Simulation summary

Q: What does rSCAN give for CrHf2N3 [Fmmm]?
A: The magnetic moment is 0.50 μB/atom.

Task: estimate the PBE result for In2GaAl2Sb5 [Cm].
Answer: lattice constant a 7.823 Å, lattice constant b 4.521 Å and lattice constant c 18.66 Å

Q: What does LDA give for a (010)-oriented slab of PbIn (approximately 10 Å thick, {110} in cubic notation, with thallium replacing the outermost indium)?
A: The work function is 3.99 eV.

Task: estimate the MACE-MPA-0+D3(BJ) (machine-learned potential) result for a neutral Se vacancy (site 3 of 3) in WMo3Se3S3Te2 [Pm] (24-atom cell, from the pure elements).
Answer: formation energy 2.89 eV